With HSE06, we obtain for Fe on Ga's site next to a vacancy of N in wurtzite GaN (P63mc) (charge +2, spin 2, about Cs symmetry, nucleus: Ga with 4 N at 1.94 to 1.96 Å, 3.09 Å from the atom with the most spin, mean of 2 alike) a nuclear quadrupole coupling constant (NQCC) of gallium-69 of 4.53 MHz, an EFG asymmetry parameter η of 0.24, a spin density integrated over the atom's Voronoi cell of 0.008 electrons, a s-orbital spin population in the atom's PAW sphere of 0.002 electrons, an integrated p spin density inside the atomic PAW sphere of 0.005 electrons and a d contribution to the site's PAW-sphere spin magnetisation of 0.003 electrons.